Computed values

PBE0-D3(BJ) run on gas-phase reaction ZnEt2(C2H4) → ZnEt2 + C2H4 (remark: not checked against measurements; a ligand is only loosely held) finished: bond dissociation enthalpy at 298 K = 13.2 kJ/mol, reaction entropy at 298 K and 1 bar = 130 J/(mol K)
PBE0-D3(BJ) run on gas-phase reaction Co(nacnac)3 → Co(nacnac)2 + nacnac, nacnac: N,N'-dimethyl-2,4-pentanediiminato (remark: not checked against measurements; the functionals disagree widely) finished: bond dissociation enthalpy at 298 K = 93.9 kJ/mol, reaction entropy at 298 K and 1 bar = 311 J/(mol K)
ωB97M(2)//PBE0-D3(BJ) run on gas-phase reaction B(NH2)3 → B(NH2)2 + NH2 (remark: not checked against measurements) finished: bond dissociation enthalpy at 298 K = 524.6 kJ/mol
ωB97M(2)//PBE0-D3(BJ) run on gas-phase reaction BH2(NMe2) → BH(NMe2) + H (remark: not checked against measurements) finished: bond dissociation enthalpy at 298 K = 446.3 kJ/mol
r2SCAN-D4//PBE0-D3(BJ) run on gas-phase reaction AsF2 → AsF + F finished: bond dissociation enthalpy at 298 K = 448.4 kJ/mol
PBE0-D3(BJ) run on gas-phase reaction WF → W + F (remark: a ground state's spin is unsure) finished: bond dissociation enthalpy at 298 K = 504.7 kJ/mol, reaction entropy at 298 K and 1 bar = 94 J/(mol K)
ωB97M(2)//PBE0-D3(BJ) run on gas-phase reaction ZrCl4(OH2) → ZrCl4 + H2O (remark: not checked against measurements) finished: bond dissociation enthalpy at 298 K = 61.6 kJ/mol
CCSD(T)//PBE0-D3(BJ) run on gas-phase reaction SnCl3Br → SnCl3 + Br finished: bond dissociation enthalpy at 298 K = 297.4 kJ/mol
PBE0-D3(BJ) run on gas-phase reaction Cr(CO)5(PEt3) → Cr(CO)5 + PEt3 (remark: this method missed its lab check) finished: bond dissociation enthalpy at 298 K = 221.8 kJ/mol, reaction entropy at 298 K and 1 bar = 198 J/(mol K)
PBE0-D3(BJ) run on gas-phase reaction Si(OH)3 → Si(OH)2 + OH (remark: not checked against measurements) finished: bond dissociation enthalpy at 298 K = 335.6 kJ/mol, reaction entropy at 298 K and 1 bar = 135 J/(mol K)
PBE0-D3(BJ) run on gas-phase reaction SnMe3(NH2) → SnMe3 + NH2 (remark: not checked against measurements) finished: bond dissociation enthalpy at 298 K = 312.5 kJ/mol, reaction entropy at 298 K and 1 bar = 148 J/(mol K)
ωB97M-V//PBE0-D3(BJ) run on gas-phase reaction BiMe2(OSiMe3) → BiMe2 + OSiMe3 (remark: not checked against measurements) finished: bond dissociation enthalpy at 298 K = 319.4 kJ/mol, Gibbs energy of reaction at 298 K and 1 bar = 268 kJ/mol, Gibbs energy of reaction at 500 K and 1 bar = 230 kJ/mol, Gibbs energy of reaction at 700 K and 1 bar = 192 kJ/mol
ωB97M(2)//PBE0-D3(BJ) run on gas-phase reaction TaBr5 → TaBr4 + Br finished: bond dissociation enthalpy at 298 K = 275.5 kJ/mol
ωB97M-V//PBE0-D3(BJ) run on gas-phase reaction TiH(OMe)3 → TiH(OMe)2 + OMe (remark: not checked against measurements; unsure, as CCSD(T) disagrees) finished: bond dissociation enthalpy at 298 K = 403.5 kJ/mol, Gibbs energy of reaction at 298 K and 1 bar = 352 kJ/mol, Gibbs energy of reaction at 500 K and 1 bar = 313 kJ/mol, Gibbs energy of reaction at 700 K and 1 bar = 275 kJ/mol
ωB97M-V//PBE0-D3(BJ) run on gas-phase reaction Zr(NMe2)3(NEtMe) → Zr(NMe2)2(NEtMe) + NMe2 (remark: not checked against measurements) finished: bond dissociation enthalpy at 298 K = 373.3 kJ/mol, Gibbs energy of reaction at 298 K and 1 bar = 314 kJ/mol, Gibbs energy of reaction at 500 K and 1 bar = 273 kJ/mol, Gibbs energy of reaction at 700 K and 1 bar = 233 kJ/mol
CCSD(T)//PBE0-D3(BJ) run on gas-phase reaction Hf(CH2SiMe3)Cl3 → HfCl3 + CH2SiMe3 (remark: not checked against measurements) finished: bond dissociation enthalpy at 298 K = 337.5 kJ/mol
CCSD(T)//PBE0-D3(BJ) run on the gas-phase reaction NiCp(allyl) → Ni(allyl) + Cp (remark: not checked against measurements; a large T1 diagnostic) finished: bond dissociation enthalpy at 298 K = 445.2 kJ/mol
ωB97M(2)//PBE0-D3(BJ) run on gas-phase reaction GeH2Et2 → GeHEt2 + H finished: bond dissociation enthalpy at 298 K = 358.2 kJ/mol
CCSD(T)//PBE0-D3(BJ) run on the gas-phase reaction Mg(acac)2(PH3) → Mg(acac)2 + PH3, acac: acetylacetonato (remark: not checked against measurements; a ligand is only loosely held) finished: bond dissociation enthalpy at 298 K = 10.4 kJ/mol
ωB97M-V//PBE0-D3(BJ) run on gas-phase reaction MoO2(OMe)2 → MoO2(OMe) + OMe (remark: not checked against measurements) finished: bond dissociation enthalpy at 298 K = 390.9 kJ/mol, Gibbs energy of reaction at 298 K and 1 bar = 337 kJ/mol, Gibbs energy of reaction at 500 K and 1 bar = 299 kJ/mol, Gibbs energy of reaction at 700 K and 1 bar = 262 kJ/mol
CCSD(T)//PBE0-D3(BJ) run on gas-phase reaction ZrH(OMe)3 → Zr(OMe)3 + H (remark: not checked against measurements) finished: bond dissociation enthalpy at 298 K = 311.9 kJ/mol
PBE0-D3(BJ) run on gas-phase reaction Ti(NMe2)4(NHMe2) → Ti(NMe2)4 + HNMe2 (remark: not checked against measurements; a ligand is only loosely held) finished: bond dissociation enthalpy at 298 K = 22.3 kJ/mol, reaction entropy at 298 K and 1 bar = 155 J/(mol K)
r2SCAN-D4//PBE0-D3(BJ) run on the gas-phase reaction AsH2(SH) → AsH2 + SH (remark: not checked against measurements) finished: bond dissociation enthalpy at 298 K = 248.1 kJ/mol
PBE0-D3(BJ) run on gas-phase reaction CuCp(CNMe) → CuCp + CNMe, CNMe: methyl isocyanide (remark: this method missed its lab check) finished: bond dissociation enthalpy at 298 K = 221.2 kJ/mol, reaction entropy at 298 K and 1 bar = 131 J/(mol K)